Computed values

Al4PAs2Sb (R3m) by DFT (r2SCAN) => theoretical band gap Eg 0.70 eV
galena (PbS), +1.5% axial strain in the [001] direction by DFT (LDA) => strain energy per atom 2.683 meV per atom, axial stress under uniaxial loading (tensile positive) 2.252 GPa
BaSc2SnO6 (P4/mmm) by DFT-PBEsol => E_f -2.44 eV per atom
ReRu (P3m1), -1.5% biaxial strain in the (0001) plane by DFT-PBEsol => theoretical band gap Eg 0.00 eV